Simulation summary

| Crystal | Case | Functional | Remark | Result |
|---|---|---|---|---|
| amorphous form of InGaZnO₄ | O atom (of those within 4 Å) whose 1s level changes most at an O vacancy (charge 0) | r²SCAN with a full core hole | such values missed their lab check; a learned potential made the glass; some sites may ionize in a larger cell; some sites include a lasting rearrangement of the glass | shift of the onset of the O K-edge absorption (relative to the same atom without the defect, mean over the 3 sites where it's bonded to 2 In and 2 Zn) -0.11 eV; shift of the onset of the O K-edge absorption (relative to the same atom without the defect, mean over the 3 sites where it's bonded to 3 In and 1 Ga) -0.42 eV; shift of the onset of the O K-edge absorption (relative to the same atom without the defect, mean over the 4 sites where it's bonded to 1 In and 2 Ga) -0.67 eV; shift of the onset of the O K-edge absorption (relative to the same atom without the defect, mean over the 7 sites where it's bonded to 1 In, 1 Ga and 1 Zn) -0.28 eV; shift of the onset of the O K-edge absorption (relative to the same atom without the defect, mean over the 5 sites where it's bonded to 1 In, 1 Ga and 2 Zn) -0.12 eV; shift of the onset of the O K-edge absorption (relative to the same atom without the defect, mean over the 4 sites where it's bonded to 1 In and 3 Zn) -0.19 eV |
| F dopant at the O site of amorphous In-Zn-O with cation ratio In:Zn = 1:5 | on a fourfold-coordinated O site with Zn neighbors at 1.94, 1.94, 2.03 and 2.14 Å in the defect-free host | HISS | a learned potential made the glass; not checked against measurements; one site in one model | reaction energy of filling the O vacancy (negative if favourable) (from ½F2, charge 0 when empty and +1 when filled, Fermi level at the conduction band minimum) -4.99 eV; reaction energy of filling the O vacancy (negative if favourable) (from ½F2, charge +2 when empty and +1 when filled, Fermi level at the conduction band minimum) -4.59 eV |
| Σ5 (210)[001] symmetric tilt grain boundary in rock-salt TaC | - | RPBE | not checked against measurements | grain boundary energy 1.629 J/m² |
| reaction Ru(PhEt)(chd)* → Ru(cyclo[CH2CHCHCHCHCH])(PhEt)* + H* on Ru(0001) precovered with 7.5 O per nm² | 1.59 nm² cell, PhEt: ethylbenzene, chd: 1,3-cyclohexadiene | r²SCAN+rVV10//rev-vdW-DF2 | the same calculation in rev-vdW-DF2 missed its lab check on clean surfaces' barriers; any barrier to entering the layer is left out | energy of the transition state relative to the gas-phase reactant -1.36 eV |
| AlN | aluminum-site phosphorus (P_Al), q = -2, P displaced from the lattice site, without electron-phonon scattering, isotropic average | PBEsol (partly with r²SCAN force constants) + T-matrix and Boltzmann transport | the same calculation in r2SCAN missed its lab check on dopants that give free carriers; the defect's scattering is probably a little low; rough, as it's largely extrapolated to long waves | lattice thermal conductivity at 300 K (1e21 defects/cm³) 22.2 W/(m K) |
| clean W(110) | reaction MoCl5 → MoCl4* + Cl* at a full inhibitor layer of trichloro(propyl)silane (bound by Si(nPr)Cl3 → SiC3H7* + 3 Cl*; 1.3 per nm²), less one molecule per cell,, surface cell area 1.48 nm², p = 10 Pa | transition-state theory on optB88-vdW//r²SCAN+rVV10 | not checked against measurements; other bonds change too; the inhibitors move aside, over an unknown barrier; the product can fall back, so it assumes a further step that takes 1 s; with estimated vibrations | log10 of the net rate per site in s⁻¹, ignoring competing reactions (250 °C) 4.1; log10 of the net rate per site in s⁻¹, ignoring competing reactions (400 °C) 4.0; log10 of the net rate per site in s⁻¹, ignoring competing reactions (550 °C) 3.7 |
| gas-phase dissociative ionization e⁻ + MoO(OEt) → MoO⁺ + OEt + 2 e⁻ | - | r²SCAN-D4//ωB97X-D3(BJ) | not checked against measurements; a ground state's spin is unsure; a structure keeps a stray imaginary mode | thermochemical threshold energy at 0 K 12.03 eV |
| NH₂/NH-terminated β-Si₃N₄(0001) (6.0 NH₂/nm², 6.0 NH/nm²) | etch step (*N)2SiF2 + HF(g) + MeOH(g) → (*N)SiF3 + *NH + CH3OH(g) (HF breaking the Si-N back bond, with MeOH as the proton's relay; once the site has reacted with 1 HF; the site also has a dative bond to *NH2), computational cell spanning 1.50 nm² in the surface plane | transition-state theory on r²SCAN+rVV10 | this method missed its lab check on barriers; a lower adsorbed state, with the proton already passed, may exist; a lower path may exist | log10 of the rate constant of crossing the barrier in s⁻¹ (from the adsorbed state, 25 °C) -7.3; log10 of the rate constant of crossing the barrier in s⁻¹ (from the adsorbed state, 250 °C) 0.8; log10 of the rate constant of crossing the barrier in s⁻¹ (from the adsorbed state, 600 °C) 5.1 |
| reactant complex of the gas-phase abstraction Ru(EtCp)(dmpd) + H → Ru(cyclo[C(CH2CH2)CHCHCHCH])(dmpd) + H2 | doublet; dmpd: 2,4-dimethylpentadienyl | ωB97M-V//ωB97X-D3(BJ) | not checked against measurements | enthalpy at 298 K relative to the separated reactants -80.3 kJ/mol |
| amorphous oxide of In and Zn in the atomic ratio 1:1 | O atom (bonded to 4 In; 2.87 Å from the defect) at an O vacancy holding one H (charge +1; as H on metal; the missing O was bonded to 4 In; nearest metals In at 2.1 Å, In at 2.1 Å, In at 2.4 Å, In at 2.5 Å and In at 3.6 Å) | HSE06 on r²SCAN geometries | such values missed their lab check; a learned potential made the glass | quadrupole coupling C_Q of ¹⁷O 3.55 MHz |
| splitting of a free CHClBrI molecule into neutral CClBrI and H fragments | - | CCSD(T)//ωB97X-D3(BJ) | not checked against measurements | bond dissociation energy at 0 K 3.93 eV |
| Mg-doped polar orthorhombic ZrO₂ (Pca2₁) with Mg on 3.12% of cation sites and charge-compensating vacancies on 1.56% of O sites | (001) film, in-plane biaxial strain -3%, a single quasi-random Zr₃₁MgO₆₃ configuration, best (lowest) unconstrained path found for reversing P in 32 f.u. | r²SCAN+rVV10 | not checked against measurements; the path passes a structure below both polar states | switching barrier 22.9 meV per formula unit |
| (010)-oriented monoclinic ZrO₂ between two (001)-oriented TiN electrodes with O added at an areal density of 5.5 nm⁻² | H on O's site (2.0 Å into the monoclinic ZrO2(010) from the electrode's outer plane; nearest its centre are H at 0.0 Å, O at 1.0 Å and O at 1.4 Å) in a stack | PBEsol on r²SCAN geometries | atoms' shifts narrowly missed their lab check; one small model of the interface; includes a wider rearrangement of the stack; atoms move off their sites | initial-state Zr 3d binding-energy shift caused by the defect (one atom 3.2 Å from the defect's centre) 0.26 eV; initial-state O 1s binding-energy shift caused by the defect (one atom 3.3 Å from the defect's centre) -0.17 eV; initial-state O 1s binding-energy shift caused by the defect (one atom 3.4 Å from the defect's centre) 0.25 eV; initial-state O 1s binding-energy shift caused by the defect (one atom 3.5 Å from the defect's centre) -0.04 eV |
| adsorbate-free Si(001)-(2×1) with one C atom immediately below the reaction site | reaction PH3(g) → PH2* + H* (dissociative adsorption) at the two atoms of one dimer (bare Si and bare Si), cell cross-section 2.36 nm² parallel to the surface | r²SCAN+rVV10 | not checked against measurements | reaction energy (from the separated reactants to the product) -2.55 eV |
| amorphous oxide of In and Ga in the atomic ratio 1:2 | O atom (neighbours Ga at 1.83 Å (which has 4 O), In at 2.05 Å (5 O), In at 2.14 Å (6 O); 2.39 Å from the defect) at an O vacancy holding two H (charge 0; as two H on metals; the missing O was bonded to 4 Ga; nearest metals Ga at 1.6 Å, Ga at 2.1 Å, Ga at 2.3 Å, Ga at 2.3 Å and Ga at 3.2 Å) | LAK ΔSCF on r²SCAN geometries | not checked against measurements; a learned potential made the glass | core-level O 1s binding-energy shift (relative to its element's mean in the defect-free film) -0.12 eV |
| m-ZrO₂ | oxygen monovacancy adjacent to oxygen-site fluorine (V_O–F_O), most stable geometry for each charge state | DFT-HSE06 | not checked against measurements | relaxation volume (charge -1, Fermi level at the valence band top) 1.2 Å³; relaxation volume (charge -1, Fermi level at the conduction band bottom) 1.8 Å³; slope of the formation energy with tensile biaxial strain in the (001) plane (charge -1, Fermi level at the valence band top) -112 meV/%; slope of the formation energy with tensile strain under uniaxial stress along [100] (charge -1, Fermi level at the valence band top) -48 meV/% |